Calculated properties

[PET-OMat-S (machine-learned potential)] SrZrBi2 (R-3m): lowest optical phonon at the zone centre (negative if imaginary) = 81.45 cm⁻¹
[PET-OMat-S (machine-learned potential)] In2NPSr4 (Amm2): lowest optical phonon at the zone centre (negative if imaginary) = 32.71 cm⁻¹
[PET-OMat-S (machine-learned potential)] La2FeO2S2 (C2/m): lowest optical phonon at the zone centre (negative if imaginary) = 87.63 cm⁻¹
[PET-MAD-S 1.6 (machine-learned potential)] NbSi6W2 (C2/m): lowest optical phonon at the zone centre (negative if imaginary) = 130.6 cm⁻¹
[MACE-MPA-0 (machine-learned potential)] AlGaLi2O4 (C2/m): lowest optical phonon at the zone centre (negative if imaginary) = 219.8 cm⁻¹
[DFT (PBEsol)] Ge4NbTi (F222): lowest optical phonon at the zone centre (negative if imaginary) = 97.57 cm⁻¹
[PET-MAD-S 1.6 (machine-learned potential)] HgSeTe2Zn2 (Imm2): lowest optical phonon at the zone centre (negative if imaginary) = 33.11 cm⁻¹
[PBE+D3(BJ)] As4Br3P3 (Cm): lowest optical phonon at the zone centre (negative if imaginary) = 31.96 cm⁻¹
[SevenNet-0 (machine-learned potential)] LaCo2Ge (R-3m): lowest optical phonon at the zone centre (negative if imaginary) = 62.99 cm⁻¹
[PET-OMat-S (machine-learned potential)] Fe2NiRu (P4/mmm): lowest optical phonon at the zone centre (negative if imaginary) = 153.4 cm⁻¹
[SevenNet-0 (machine-learned potential)] FHfN (Pmn21): lowest optical phonon at the zone centre (negative if imaginary) = 88.79 cm⁻¹
[MACE-MPA-0+D3(BJ) (machine-learned potential)] S4Se2Sn3 (P-1): lowest optical phonon at the zone centre (negative if imaginary) = 69.10 cm⁻¹
[MACE-MPA-0+D3(BJ) (machine-learned potential)] Mg4O5Zn (C2/m): lowest optical phonon at the zone centre (negative if imaginary) = 142.7 cm⁻¹
[PET-OMat-S (machine-learned potential)] Co6Ir (R-3): lowest optical phonon at the zone centre (negative if imaginary) = 132.0 cm⁻¹
[DFT (PBE)] MnNbO4 (I-4m2): lowest optical phonon at the zone centre (negative if imaginary) = 109.3 cm⁻¹
[PET-OMat-S (machine-learned potential)] CrFe2NiTi4 (R3m): lowest optical phonon at the zone centre (negative if imaginary) = 156.5 cm⁻¹
[DFT (PBEsol)] MgS5Zn4 (I-4): lowest optical phonon at the zone centre (negative if imaginary) = 93.32 cm⁻¹, mean electronic relative permittivity = 5.607, long-wavelength refractive index (mean over directions) = 2.368, birefringence (extraordinary less ordinary index) = -0.001
[PET-MAD-S 1.6+D3(BJ) (machine-learned potential)] BiSb3Te6 (Pm): lowest optical phonon at the zone centre (negative if imaginary) = 40.75 cm⁻¹
[DFT (PBEsol)] C2TaV (P4/mmm): lowest optical phonon at the zone centre (negative if imaginary) = 203.8 cm⁻¹
[MACE-MPA-0+D3(BJ) (machine-learned potential)] HfSn2Se6 (C2/m): lowest optical phonon at the zone centre (negative if imaginary) = 37.24 cm⁻¹
[MACE-MPA-0 (machine-learned potential)] Fe2Ni3 (R-3m): lowest optical phonon at the zone centre (negative if imaginary) = 74.98 cm⁻¹
[DFT (PBE)] Al2AsInLu2 (Amm2): lowest optical phonon at the zone centre (negative if imaginary) = 55.58 cm⁻¹
[PET-OMAD-S+D3(BJ) (machine-learned potential)] Cd3Hg2SeTe4 (I-4m2): lowest optical phonon at the zone centre (negative if imaginary) = 11.46 cm⁻¹
[EAM (force field)] Cu3Ni2 (C2/m): lowest optical phonon at the zone centre (negative if imaginary) = 130.0 cm⁻¹
[MACE-MPA-0 (machine-learned potential)] Ta2WRu (P4/mmm): lowest optical phonon at the zone centre (negative if imaginary) = 110.5 cm⁻¹
[DFT (PBE)] RuCoSi2 (P4/mmm): lowest optical phonon at the zone centre (negative if imaginary) = 123.1 cm⁻¹
[PET-MAD-S 1.6 (machine-learned potential)] CuTi (P-6m2): lowest optical phonon at the zone centre (negative if imaginary) = 131.6 cm⁻¹
[MACE-MPA-0 (machine-learned potential)] Nb2WMo2 (Fmm2): lowest optical phonon at the zone centre (negative if imaginary) = 71.38 cm⁻¹
[DFT (PBE)] CN2Ti3 (P-3m1): lowest optical phonon at the zone centre (negative if imaginary) = 168.9 cm⁻¹
[PET-MAD-S 1.6 (machine-learned potential)] Al2N5Sc3 (C2/m): lowest optical phonon at the zone centre (negative if imaginary) = 123.4 cm⁻¹
[DFT (PBE)] zinc metastannate (ZnSnO3) (C2/m): lowest optical phonon at the zone centre (negative if imaginary) = 71.74 cm⁻¹
[MACE-MPA-0 (machine-learned potential)] CdPbPt (F-43m): lowest optical phonon at the zone centre (negative if imaginary) = 92.47 cm⁻¹